Within GGA-PBEsol, Ca2Ga3Al (Cm) is found to have a θ_D from elastic constants of 354.9 K.